According to PET-MAD-S 1.6 (machine-learned potential), LaHfAs (P4/nmm, No. 129) has a V/N of 24.3 A^3/atom.
At the r²SCAN level, CsNaOsO<sub>4</sub> (I-4, No. 82) (fixed RbNaOsO<sub>4</sub> cell) shows a computed VBM–CBM gap of 1.45 eV.
At the PBEsol level, Ca<sub>3</sub>Ti<sub>2</sub>O<sub>7</sub> (I4/mmm, No. 139) shows a lowest ω<sub>opt</sub>(Γ) (< 0 if imaginary) of -86.33 cm⁻¹.
At the G0W0+BSE level, CClN (Pmmn, No. 59) (at p = 3 GPa) (remark: doubtful: the result may have an error that comes from the set-up or the analysis) shows a binding energy E<sub>b</sub> of the lowest-energy direct exciton of 2.925 eV and an energy of the lowest optically active exciton of 6.982 eV.
According to LDA, GaAlPSb (I212121) has a lowest ω<sub>opt</sub>(Γ) (< 0 if imaginary) of 79.42 cm⁻¹.
According to PET-MAD-S 1.6 (machine-learned potential), HfZrMoN<sub>3</sub> (P-6m2, No. 187) has a K<sub>0</sub> of 245 GPa.
At the HSE06 level, Mg<sub>3</sub>GeN (Pm-3m, No. 221) shows an E<sub>form</sub> of -0.42 eV atom⁻¹.
According to r²SCAN, Na<sub>3</sub>AsS<sub>4</sub> (Pmn2<sub>1</sub>, No. 31) has a computed smallest direct gap of 2.685 eV.
According to HSE06, ordered AlP<sub>0.625</sub>Sb<sub>0.375</sub> (Pm, No. 6) (+0.75% (010) biaxial strain) has a computed smallest direct gap of 1.099 eV, an E(ε) − E(0) of 1.265 meV atom⁻¹ and a direction-averaged in-plane stress σ<sub>ip</sub> (positive for tension) of 1.148 GPa.
At the r²SCAN level, Ga2Al3As5 (Imm2) shows an E<sub>form</sub> of -0.56 eV atom⁻¹.
At the PBEsol+DMFT level, PtPd<sub>3</sub> (R-3m, No. 166) shows a computed VBM–CBM gap of 0.00 eV.
According to r²SCAN+D3(BJ), Ga<sub>3</sub>ScO<sub>6</sub> (R-3, No. 148) has an ε(0) of 40.3.
According to PET-MAD-S 1.6 (machine-learned potential), Zr3VIn2C2 (P3m1) has a lowest ω<sub>opt</sub>(Γ) (< 0 if imaginary) of 53.70 cm⁻¹.
According to rVV10, ordered InSe<sub>0.25</sub>S<sub>0.75</sub> (Cm, No. 8) (+0.5% (100) biaxial strain) has an E(ε) − E(0) of 0.337 meV atom⁻¹ and a direction-averaged in-plane stress σ<sub>ip</sub> (positive for tension) of 0.376 GPa.
At the PET-OMat-S (machine-learned potential) level, TlScTe<sub>2</sub> (R3m, No. 160) shows an E<sub>form</sub> of -0.93 eV atom⁻¹.
According to sX-LDA, SnGe2SiTe8 (P-4) has a computed smallest direct gap of 0.368 eV.